Within HSE06 (partly with r2SCAN force constants) + T-matrix and Boltzmann transport, the P_{i} defect in 4H-CSi (4H polytype, charge +3, no free-carrier scattering, 1e20 defects/cm³, averaged over directions) (remark: the same calculation in r2SCAN missed its lab check on dopants that give free carriers; the defect's scattering is probably a little low; from a small supercell, whose images affect the defect strongly) is found to have a κ_ph at T = 200 K of 487 W m⁻¹ K⁻¹, a κ_ph at T = 400 K of 184 W m⁻¹ K⁻¹ and a κ_ph at T = 600 K of 119 W m⁻¹ K⁻¹.
Within PBEsol (partly with r2SCAN force constants) + T-matrix and Boltzmann transport, Al on Zn's site in ZnInGaO4 in R3m (ordered model, charge +1, no free-carrier scattering, 1e20 defects/cm³, averaged over directions) (remark: the same calculation in r2SCAN missed its lab check on dopants that give free carriers; the defect's scattering is probably a little low; the real, disordered material conducts heat much less well) is found to have a κ_ph at T = 200 K of 35.5 W m⁻¹ K⁻¹, a κ_ph at T = 400 K of 15.1 W m⁻¹ K⁻¹ and a κ_ph at T = 600 K of 9.58 W m⁻¹ K⁻¹.